DFT results

1. Si2C3 [C2/m], (001) surface, 12.7 Å film: Tersoff (force field) surface energy γ 2.32 J/m2
2. TaMoCN [P3m1, #156], (11-20) face, thickness t = 8.8 Å: PBE surface energy γ 2.49 J/m2
3. NaCd [Pmmn, #59], (010) face, thickness t = 13.1 Å: LDA calculated band-gap energy 0.00 eV
4. NbRu₂Al [Fm-3m, #225], (110) face, thickness t = 4.3 Å: r²SCAN E_vac − E_F 4.62 eV
5. PtSSe [P2₁/m, #11], 2D sheet, 3-layer stack: PBE+D3(BJ) electron affinity 4.78 eV
6. Zn₃SO₂ [Cmc2₁, #36], (110) face, thickness t = 5.1 Å: r²SCAN average distance from each atom to its closest neighbor 1.970 Å, distance between the top and bottom atomic planes of the slab 4.390 Å, shortest nearest-neighbor distance 1.886 Å
7. Pd [Fm-3m, #225]: PBE average DOS within approximately ±0.2 eV of the Fermi level 2.177 states/eV per atom, ⟨v_F⟩ 2.760 10⁵ m/s
8. ordered Ge₀.₅SiSn₀.₅C [Cm, #8], gallium-on-silicon substitution, substitution level 1/10: PBEsol average DOS within approximately ±0.4 eV of the Fermi level 0.153 states/eV per atom